Q: What does r2SCAN+rVV10 give for an isolated Ru adatom on Ru(0001) biaxially stretched by 3% (remark: this method missed its lab check on metal adatoms)?
A: The ΔE_ads from the free atom (negative = exothermic) is -5.581 eV.

Task: estimate the RPBE result for a single Cu adatom on Cu(100) with Ru in a quarter of its top layer (remark: the same calculation in r2SCAN+rVV10 missed its lab check on metal adatoms; the slab's magnetism may be an artefact; the added element's arrangement is assumed).
Answer: ΔE_ads from the free atom (negative = exothermic) -2.742 eV

Task: estimate the r2SCAN+rVV10 result for W adatom (single) on W(110), top layer W_3Pt in composition (remark: this method missed its lab check on metal adatoms; the added element's arrangement is assumed).
Answer: ΔE_ads from the free atom (negative = exothermic) -6.972 eV

Q: What does r2SCAN+rVV10 give for a single W adatom on one layer of pseudomorphic Ta on Mo(110) (remark: this method missed its lab check on metal adatoms; the added element's arrangement is assumed)?
A: The ΔE_ads from the free atom (negative = exothermic) is -5.864 eV.